Simulation summary

monoclinic HfO2, niobium-vacancy pair (Nb_Hf–V_O), charge -3, spin 1, on the O site with 3 Hf at a mean 2.08 Å, about C1 symmetry, nucleus: Nb with 4 O at 2.10 to 2.24 Å and 1 Hf at 2.78 Å, part of the defect and with the most spin by r2SCAN on HSE06 geometries (remark: transition-metal guests' couplings missed their lab check; the ground state is unsure; the orbital term is left out, and may be large; in a test radical the isotropic part was over 25% off the all-electron value) → axial part (A∥ − A_iso)/2 of the niobium-93 hyperfine tensor 16.3 MHz
gas-phase proton-transfer reaction WO(CH3O)F3 + CH3OH → WO(CH3O)2F2 + HF by ωB97X-D3(BJ) → activation entropy ΔS‡ at 298 K and 1 bar for the singlet pathway from isolated reactants -183.6 J/(mol K), ZPE(TS) − ΣZPE(isolated reactants) for the singlet path -2.9 kJ mol⁻¹
rearranged form of amorphous Al2O3 with OH, then modified (added HCl: 3.6 per nm²), recoil ejection of Cl from the surface, kick along the outward normal to the Cl atom, which has no covalent bonds to the surface and is outermost, 1.11 nm² cell at 0 K, one trajectory after a recoil of 6.957 eV by r2SCAN molecular dynamics (remark: a learned potential made the glass) → ΔPE at 68.68 fs 3.49 eV, ΔPE at 82.18 fs 3.88 eV, ΔPE at 95.68 fs 4.16 eV
hydroxyl-covered monoclinic ZrO2(-111) with a bridging OH density of 4.5 × 10¹⁴ cm⁻², C atom (bonded to H and 2 C; one of 3 alike) of intact adsorbed ZrCp(NMe2)3, surface concentration Γ = 0.75 nm⁻² by r2SCAN on r2SCAN+rVV10 geometries (remark: partly dissociated, with a bond stretched by over 18%; a bond of the surface opens) → initial-state Bader charge of C (no core hole) -0.11 e, Bader atomic charge q(C) in the core-hole final state, hole charge counted -1.26 e, Bader electrons gained by the adsorbate upon core-hole creation (overestimates the charge transfer) 0.14, range (max − min) of C 1s shifts over like atoms in the initial-state approximation 0.12 eV
(101)-oriented alpha-cristobalite SiO2 with 4.9 Q3 Si-OH surface sites per nm², band of the Hf-O stretch of O bonded to C and Hf (mixed with the bend of OH bonded to Hf and Si; one mode per cell) at the reacting site after the step O-HfCl3* + MeOH → O-HfCl2(OMe)* + HCl (earlier: HfCl4 binds at O-H and loses Cl as HCl), cell covering 1.6 square nanometres by r2SCAN+rVV10 (remark: the product may have lower forms) → ⟨d⟩ of the stretching bonds 1.933 Å, Cartesian interatomic force constant along the bond 21.1 eV/Å²
HfZrO4 (Pc), Y on Hf's site, polar orthorhombic phase, Hf and Zr in alternate (001) planes, charge 0, spin 1/2, about C1 symmetry, nucleus: Y with 7 O at 2.15 to 2.43 Å, part of the defect, 4.66 Å from the atom with the most spin by HSE06 (remark: a lower, rearranged state exists; the defect's images may have set the spin's place; the isotropic part lacks core polarization) → isotropic part of the ⁸⁹Y hyperfine tensor -2.83 MHz, A_dip(⁸⁹Y) (A∥ = A_iso + 2A_dip) -1.46 MHz
wurtzite InN (P63mc), Pb on In's site, with chemical potentials relative to the elements of 0 eV for Pb and 0 eV for In by r2SCAN with HSE06 band edges (remark: an unsure finite-size correction; not checked against measurements) → formation energy (charge +1, Fermi level at VBM) 0.35 eV, defect formation enthalpy with the Fermi energy at midgap 0.69 eV
amorphous InZnO_x (In/Zn = 5/1), O atom (neighbours Zn at 1.97 Å (which has 4 O), In at 2.10 Å (5 O), Zn at 2.10 Å (4 O), In at 2.33 Å (6 O); 1.61 Å from the defect) at an O vacancy (charge +2; the missing O was bonded to 1 In and 2 Zn; nearest metals Zn at 2.0 Å, Zn at 2.1 Å, In at 2.3 Å, Zn at 3.2 Å and In at 3.6 Å) by r2SCAN with a full core hole (remark: such values missed their lab check; a learned potential made the glass) → shift in the O K-edge absorption threshold with respect to the same atom without the defect 0.17 eV, shift of the intensity-weighted mean energy of the O K-edge absorption vs. the same atom with the defect absent 0.81 eV